Compound, Space group, Case, Method, "Nearest-neighbour Re–N distance, charge state +1 [Å]", "Δr(Re) from the lattice site, q = +1 [Å]", "Nearest-neighbour Re–N distance, charge state 0 [Å]", "Δr(Re) from the lattice site, q = 0 [Å]", "Nearest-neighbour Re–N distance, charge state -1 [Å]", "Δr(Re) from the lattice site, q = -1 [Å]"
indium aluminum nitride (InAl7N8), Cm, "Re_Al center, chemically ordered alloy, 4b site, 4 N neighbors, mean bond length 1.90 Å", DD-RSH-CAM, 1.93, 0.23, 2.00, 0.30, 2.11, 0.20